DFT results

Formula & Symmetry & System & Functional & Remark & Enthalpy of formation [eV/atom] \\
\hline
Ba3Y2S6 & I4/mmm & - & DFT-LDA & - & -2.18 \\
Mg2C & Fm-3m & - & DFT-LDA & doubtful: the pseudopotential, basis or grid may have caused an error & 0.61 \\
Li5Cd4 & P-3m1 & - & SCAN+rVV10 & doubtful: it includes the strain energy of another functional's geometry & -0.30 \\
Ba2TlSbO6 & I4/m & - & HSE06 hybrid DFT & - & -1.91 \\
PdNi4AlP & P4/mmm & - & rVV10 & - & -0.52 \\
Mg6CuAg & I4/mmm & - & HSE06 hybrid DFT & - & -0.07 \\
ordered Cd0.2Zn0.8Se0.8Te0.2 & Imm2 & - & GGA-PBEsol & - & -0.58 \\
ordered Rb0.5Na0.5IO3 & Pm & - & HSE06 hybrid DFT & - & -0.82 \\
CaSnS2 & P4/nmm & started as Pmn21 & DFT-LDA & - & -1.53 \\
CsKPdBr4 & I-4m2 & - & r2SCAN meta-GGA & - & -1.46 \\
ordered Sc0.5Ga0.5N & P-3m1 & - & PET-OMAD-S (machine-learned potential) & - & -1.12 \\
ZrIr2In & Fm-3m & - & DFT-LDA & - & -0.56 \\